- CuAl2 in #140, Si randomly substituted for Al, 6.2 defects per 100 lattice sites, i.e. 9% of the Al sublattice: r²SCAN on PBEsol geometries approximate Cu share of the projected DOS at the Fermi level 54 %, approximate Al share of the projected DOS at the Fermi level 40 %, approximate Si share of the projected DOS at the Fermi level 6 %
- scission of the B–O bond in the borosilicate glass model cluster B(OH)2-OSi(OH)3 by aqueous OH⁻, plus 6 explicit H2O, etchant conc. 1 M, proceeding associatively: PBE0-D3(BJ)/SMD//B3LYP-D4 (remark: this method missed its lab check) Gibbs energy of activation at 25 °C taken as the largest increase from the reactants or any preceding minimum 41.2 kJ/mol, log10 of the pseudo-first-order Eyring rate constant per bond in s⁻¹ at 25 °C and 1 mol/L etchant 5.6
- h-BN, C–vacancy defect pair (CN–VN), at the measured lattice, charge +1, spin 1/2, about Cs symmetry, nucleus: N with 3 B at 1.44 to 1.45 Å, 2.58 Å from the atom with the most spin: HSE p-orbital spin population in the atom's PAW sphere 0.018 electrons
- a-InGaZnO (In:Ga:Zn = 2:3:1), In atom (bonded to 6 O; 3.66 Å from the defect) at an O vacancy holding one H (charge -1; as H on metal; the missing O was bonded to 2 In, 1 Ga and 1 Zn; nearest metals In at 1.7 Å, Zn at 2.2 Å, Ga at 2.3 Å, In at 3.1 Å and Ga at 3.4 Å): r²SCAN (remark: not checked against measurements; a learned potential made the glass; it may ionize in a larger cell; metals trap two of the electrons, and in HSE06 such forms are almost never as stable as charge +1; without the cell's charged background, about 0.2 eV higher per unit of positive charge; with the core hole its sign may differ) initial-state In 1s core-level binding energy shift relative to the In average in the defect-free film -0.36 eV, initial-state In 1s core-level binding energy shift relative to the same atom in the defect-free structure 0.11 eV
- a regular Si-Si bond near the interface of SiO2 on relaxed Si0.75Ge0.25(001), 0.7 Å into the Si0.75Ge0.25 from interface 2, at a site bonded to 1 O + 3 Si: HISS (remark: one site in one model; shallow levels aren't counted) q (E_VBM ≤ E_F ≤ E_CBM, Si0.75Ge0.25) 0.00 e
- Ca single atom + V_S(top) + V_S(bottom), nearest pair, in free-standing 1T-HfS2 monolayer: RPBE on r²SCAN+rVV10 geometries (remark: not checked against measurements) barrier to cross the sheet from its landing position 1.88 eV
- bare AlN(10-10), ordered monolayer of the sulfonic acid C10H5F17O3S (R-SO3H → RSO3* + H*, R = 1H,1H,2H,2H-perfluorodecyl, H* on a surface anion), 3.24 molecules per nm², 1 per cell: rev-vdW-DF2 count of tail torsion angles in the gauche state 0 per cell, avg. no. of bonds to substrate 2 per molecule, average distance from the adsorbate's O to the surface Al atoms it is bonded to 1.89 Å
- reaction Rh(acac)(cod)* → Rh(cyclo[CH2CH2CHCHCH2CHCHCH])(acac)* + H* on Rh(211) precovered with 11.2 H per nm², 1.78 nm² cell, acac: acetylacetonate, cod: 1,5-cyclooctadiene: harmonic transition-state theory on rev-vdW-DF2 (remark: this method missed its lab check on clean surfaces' barriers; may be too fast, as any rise to the separated fragments isn't counted) log10 of the forward rate coefficient in s⁻¹ at 200 °C 3.5, log10 of the forward rate coefficient in s⁻¹ at 300 °C 5.2, log10 of the forward rate coefficient in s⁻¹ at 400 °C 6.3
- a-SiO2 functionalized with OH at 4.1 groups/nm², surface O atom (bonded to Si, and to Zr of the adsorbate; 0.5 Å below the adsorbate-free surface's top heavy atom; one of 3 alike) beside the adsorbed product of the step O-H* + (O)2Zr(C5H5)(NMe2)* → (O)3Zr(C5H5)* + HNMe2 (earlier: ZrCp(NMe2)3 binds at O-H and loses NMe2 as HNMe2, then the grafted group loses NMe2 as HNMe2 to another O-H), 0.69 nm⁻² coverage: PBEsol ΔSCF on r²SCAN+rVV10 geometries (remark: its lab check passed, but had no case like this; one small patch, and a learned potential made the glass; the surface is metastable, as it has a lower form; the product may have lower forms) O 1s binding energy (referenced to the vacuum level of the adsorbate-free surface, calibrated to one measured line) 536.99 eV, XPS chemical shift of O 1s from the substrate component -1.18 eV
- Mo2C in #60, Fe-on-C substitution (FeC), rich limits from the elemental reference phases or the onset of spontaneous vacancy formation, neglecting secondary compound phases: optB86b-vdW on r²SCAN geometries (remark: not checked against measurements) heat of solution of bulk iron at the Mo-rich limit 3.30 eV, heat of solution of bulk iron at the C-rich limit 3.86 eV
- substitution of C2H3N3 for H2O in aqueous [Pt(C2H3N3)(H2O)3]²⁺ to form [Pt(C2H3N3)2(H2O)2]²⁺, ligand, in any protonation state: 1,2,4-triazole: ωB97M-V/SMD//B3LYP-D4 with 12 explicit outer waters plus a DLPNO-CCSD(T) correction found without them (remark: the same calculation in ωB97M-V/SMD missed its lab check; the method's mean absolute error on like measurements is 2.3 log units; a structure keeps a stray imaginary mode) lg K for complex formation at 25 °C 11.8
- silicon (100) surface in the 2×1 reconstruction with one chlorine atom bonded to each dimer atom, C atom (in C6H18AlN3; bonded to 3 H and N; C-N 1.44 Å; one of 4 alike) of reacted Al(NMe2)3 (turned into C6H18AlClN3 (with Cl from the slab, on Si)), 0.85 nm⁻² coverage: PBEsol ΔSCF on r²SCAN+rVV10 geometries (remark: not checked against measurements; other products may be lower) C 1s core-level shift vs. C bonded to 3 H and N in gaseous tris(dimethylamido)aluminum -1.04 eV